{"compound": "polar orthorhombic (Pca21) HfO2 with Al on 6.25% of the cation sites and compensating vacancies on 1.56% of the O sites", "system": "(111) film at +2% biaxial strain, one quasi-random Hf30Al2O63 cell", "method": "r²SCAN+rVV10", "volume per cation site [Å³]": 33.43, "mean polar displacement of the anions from their fluorite sites [Å]": 0.207, "mean in-plane stress (positive if tensile) [GPa]": 3.5}